Computed values

compound & space group & method & modulus of rigidity [GPa] & Young's modulus E [GPa] & Poisson's ratio σ & theoretical density [g cm⁻³] & modulus of hydrostatic compression [GPa] & universal anisotropy index A^U & experimental value \\
\hline
CrRu$_{3}$Ga$_{2}$ & P4/mmm & r2SCAN & 117 & 299 & 0.28 & 10.3 & 228 & 0.19 & - \\
HfTaGe & I4/mmm & r2SCAN & 75.2 & 196 & 0.30 & 13.1 & 167 & 3.0 & - \\
AgNiSe$_{3}$ & C2/m & r2SCAN & 24.0 & 64.8 & 0.35 & 6.61 & 69.9 & 0.65 & - \\
Sc$_{3}$Pd$_{2}$Ag & P4/mmm & r2SCAN & 36.9 & 99.5 & 0.35 & 6.80 & 108 & 0.09 & - \\
Zr$_{2}$RhPd & Amm2 & r2SCAN & 34.5 & 96.5 & 0.40 & 8.78 & 152 & 1.7 & - \\
La$_{3}$ZnIn & Cmcm & r2SCAN & 19.7 & 50.5 & 0.28 & 6.40 & 38.4 & 1.6 & - \\
U$_{2}$V$_{2}$O$_{11}$ & P2$_{1}$/c & r2SCAN & 21.3 & 54.5 & 0.28 & 5.18 & 18.9 & 8.0 & U2V2O11 (monoclinic): density = 5.54 g/cm³ (X-ray density) \\
C$_{12}$H$_{20}$Cl$_{8}$N$_{2}$Ni$_{3}$O$_{2}$ & P$\bar{1}$ & r²SCAN+rVV10 & 9.1 & 23.6 & 0.30 & 2.08 & 18.8 & 0.74 & - \\
ZnSe & R3m & r2SCAN & 29.8 & 77.5 & 0.30 & 5.27 & 65.0 & 0.35 & ZnSe (F-43m): shear modulus = 29.1 GPa, Young's modulus = 69 GPa, Poisson's ratio = 0.28 (polycrystal, CVD), density = 5.27 g/cm³ (300 K), bulk modulus = 61.8 GPa \\
Y$_{2}$RhSbO$_{7}$ & Imma & r2SCAN & 106 & 269 & 0.27 & 6.36 & 195 & 0.05 & - \\
Ca$_{2}$YMoO$_{6}$ & P2$_{1}$/c & r²SCAN+U & 73.5 & 189 & 0.29 & 4.63 & 149 & 0.17 & - \\
La$_{2}$Pd$_{6}$P & R$\bar{3}$m & r2SCAN & 28.4 & 79.3 & 0.39 & 9.43 & 125 & 0.18 & - \\
C$_{8}$H$_{20}$BNaO$_{4}$ & P2$_{1}$2$_{1}$2 & r²SCAN+rVV10 & 3.7 & 9.8 & 0.34 & 1.14 & 9.2 & 3.8 & - \\
Fe$_{3}$Co$_{4}$Si & I4/mmm & r2SCAN & 121 & 305 & 0.26 & 7.97 & 209 & 0.47 & - \\
ZrTi$_{2}$Ir$_{3}$ & P4/mmm & r2SCAN & 86.2 & 229 & 0.33 & 13.4 & 225 & 0.02 & - \\
LuCoGe & Pnma & r2SCAN & 74.5 & 182 & 0.22 & 10.2 & 107 & 0.24 & - \\
AlSiP & P3m1 & r2SCAN & 56.0 & 139 & 0.24 & 2.32 & 90.6 & 0.41 & - \\
Y4C3 & I-43d & r2SCAN & 28.2 & 75.9 & 0.34 & 5.32 & 81.4 & 0.09 & - \\
LaPdAl$_{11}$ & C2/m & r2SCAN & 39.7 & 104 & 0.31 & 3.98 & 87.8 & 0.77 & - \\
YPdPtAg & Pmmm & r2SCAN & 48.7 & 130 & 0.34 & 11.5 & 132 & 0.50 & - \\
SrB2S4 & Cc & r2SCAN & 19.7 & 50.2 & 0.28 & 2.79 & 34.5 & 1.4 & - \\
čejkaite (Na$_{4}$UO$_{2}$(CO$_{3}$)$_{3}$) & Cc & r2SCAN & 21.5 & 55.5 & 0.29 & 3.78 & 41.3 & 1.4 & Na4UO2(CO3)3 (čejkaite): density = 3.766 g/cm³ (X-ray density) \\
Li$_{3}$P$_{7}$ & P2$_{1}$2$_{1}$2$_{1}$ & r2SCAN & 13.0 & 33.5 & 0.29 & 2.00 & 26.1 & 0.23 & - \\
PdGa2Br8 & C2/m & r²SCAN+rVV10 & 5.6 & 14.4 & 0.28 & 4.31 & 10.0 & 1.5 & - \\